When BeB$_{2}$O$_{4}$ in I$\bar{4}$, tetragonal is calculated with r2SCANh, the magnetic moment per atom is 0.0 μB/atom.
We ran r2SCAN on Pt$_{2}$Ge (platinum germanide) in I4/mmm, tetragonal and found that its magnetic moment per atom is 0.0 μB/atom.
When Ti$_{9}$(SH)S$_{17}$ in P3m1, trigonal is calculated with r2SCAN, the magnetic moment per atom is 0.0 μB/atom.
When Hf3Zr2Nb3N8 in Im-3m is calculated with r2SCAN, the magnetic moment per atom is 0.0 μB/atom.
When Hf$_{3}$N$_{4}$ (hafnium nitride) in C2/m, monoclinic is calculated with PBEsol, the magnetic moment per atom is 0.0 μB/atom.
When KHf4Nb2N9 in P2/m is calculated with r2SCAN, the magnetic moment per atom is 0.0 μB/atom.
We ran r2SCAN on SrPb$_{2}$NdAlTi$_{3}$O$_{12}$ in C2/c, monoclinic (remark: 4f moments left out) and found that its magnetic moment per atom is 0.0 μB/atom.
When intermetallic Nb$_{3}$V in Fm$\bar{3}$m, cubic is calculated with r2SCAN+rVV10, the magnetic moment per atom is 0.0 μB/atom.
We ran r2SCAN on NaTa$_{11}$B$_{4}$Bi$_{2}$ in Pmmn, orthorhombic and found that its magnetic moment per atom is 0.0 μB/atom.
We ran HSE06 on Li$_{11}$CuMo$_{6}$O$_{24}$ (lithium copper molybdenum oxide) in P1, triclinic and found that its magnetic moment per atom is 0.0 μB/atom.
When CuPd(HCO$_{3}$)(NO$_{3}$)$_{3}$ in P$\bar{1}$, triclinic is calculated with r2SCAN+U+rVV10, the magnetic moment per atom is 0.0 μB/atom.
We ran r2SCAN on SiO$_{2}$ in P$\bar{1}$, triclinic and found that its magnetic moment per atom is 0.0 μB/atom.
We ran r2SCAN on Ti$_{13}$Ta$_{3}$N$_{16}$ (titanium tantalum nitride) in Pm$\bar{3}$m, cubic and found that its magnetic moment per atom is 0.0 μB/atom.
We ran r2SCAN on Ga$_{3}$RhO$_{6}$ (gallium rhodium oxide) in P2$_{1}$/c, monoclinic and found that its magnetic moment per atom is 0.0 μB/atom.
When Ca6Mg23 in Fm-3m is calculated with PBEsol, the magnetic moment per atom is 0.0 μB/atom.
We ran r2SCAN+rVV10 on GeSi$_{13}$C$_{14}$ in Pmm2, orthorhombic and found that its magnetic moment per atom is 0.0 μB/atom.
When ScAlO$_{3}$ (scandium aluminum oxide) in C2/m, monoclinic is calculated with r2SCAN, the magnetic moment per atom is 0.0 μB/atom.
When Li$_{3}$CuO$_{2}$ (lithium copper oxide) in Ibam, orthorhombic is calculated with r2SCAN, the magnetic moment per atom is 0.0 μB/atom.
We ran PBEsol on CsRbSc$_{4}$Hf$_{6}$N$_{12}$ in P2/m, monoclinic and found that its magnetic moment per atom is 0.0 μB/atom.
When CaN7 in C2/m is calculated with r2SCAN, the magnetic moment per atom is 0.0 μB/atom.
We ran r2SCAN on SrPbO$_{3}$ (strontium lead oxide) in R$\bar{3}$c, rhombohedral and found that its magnetic moment per atom is 0.0 μB/atom.
When intermetallic Hf$_{3}$Pd$_{5}$In in P4/nmm, tetragonal is calculated with r2SCAN, the magnetic moment per atom is 0.0 μB/atom.
When ZnSiO$_{3}$ ilmenite is calculated with HSE06+D3, the magnetic moment per atom is 0.0 μB/atom.
We ran optB86b-vdW on BiCuO$_{2}$ (bismuth copper oxide) in P2$_{1}$/m, monoclinic and found that its magnetic moment per atom is 0.0 μB/atom.
When Mg$_{2}$Be$_{3}$(PO$_{4}$)$_{3}$(OH)·6H$_{2}$O in P6$_{3}$, hexagonal is calculated with r2SCAN, the magnetic moment per atom is 0.0 μB/atom.
We ran r2SCAN on LiF (lithium fluoride) in P6$_{3}$/mmc, hexagonal and found that its magnetic moment per atom is 0.0 μB/atom.
When LiMg4CoF12 in P21212 is calculated with r2SCAN (remark: the magnetic order is undecided), the magnetic moment per atom is 0.2 μB/atom.
We ran r2SCANh on BiFeCl$_{4}$ (bismuth iron chloride) in P4/nnc, tetragonal and found that its magnetic moment per atom is 0.0 μB/atom.
When Li$_{11}$Ti$_{24}$N$_{36}$ (lithium titanium nitride) in Pmmm, orthorhombic is calculated with PBEsol, the magnetic moment per atom is 0.0 μB/atom.
We ran r2SCAN on intermetallic Ni$_{3}$Ru$_{2}$Al$_{6}$ in I4/mmm, tetragonal and found that its magnetic moment per atom is 0.0 μB/atom.
When TiNiPd2 in P63/mmc is calculated with r2SCAN, the magnetic moment per atom is 0.0 μB/atom.
When TaMo$_{2}$Ga$_{2}$B$_{4}$ (tantalum molybdenum gallium boride) in P4$_{2}$/mmc, tetragonal is calculated with r2SCAN, the magnetic moment per atom is 0.0 μB/atom.